r2SCAN ΔSCF on r2SCAN+rVV10 geometries gives a surface Ru atom (bonded to 9 Ru, and to N of the adsorbate; 1.1 Å below the adsorbate-free surface's top heavy atom; one of 2 alike) beside intact adsorbed Mo(NtBu)2(NMe2)2 on Ru(0001), with a quarter layer of O in hcp hollows (2×2) (coverage 0.57 per nm²) (remark: its lab check passed, but had no case like this) a binding energy of the Ru 3d5/2 photoemission line (zero at the Fermi level, calibrated using one measured line) of 279.68 eV, a XPS chemical shift of Ru 3d5/2 from the substrate component of -0.31 eV, a Ru 3d5/2 CLS in the initial-state approximation, relative to the substrate peak of -0.26 eV and a Ru 3d5/2 final-state shift vs. the substrate line of -0.05 eV.